Computed values

According to HSE06, ScOF [P21/m] (temperature: 300) has a highest principal lattice thermal conductivity at 300 K from the Peierls–Boltzmann equation with the HSE06 hybrid functional of 9.96 W m⁻¹ K⁻¹, an average lattice thermal conductivity without isotope scattering at 300 K from the Boltzmann transport equation using HSE06 of 9.32 W m⁻¹ K⁻¹, a relative contribution of four-phonon processes to the scattering of heat-carrying modes at 300 K, from the Boltzmann transport equation with HSE06 of 5.9 %, a κ-weighted median phonon MFP (HSE06, BTE, 300 K) of 20.6 nm, a lattice thermal conductivity along the a axis at 300 K from the Boltzmann transport equation with HSE06 of 8.27 W m⁻¹ K⁻¹ and a lattice thermal conductivity κb at 300 K from HSE06 BTE calculations of 9.94 W m⁻¹ K⁻¹.

In experiments on Mn3O4 (I41/amd), the density is 4.84 g/cm³ (tetragonal, 298 K). According to r2SCAN+U, tetragonal spinel Mn3O4 has a crystallographic density Dx of 4.80 g cm⁻³ and a decomposition energy ΔEd (compound minus competing phases) of -57 meV per atom.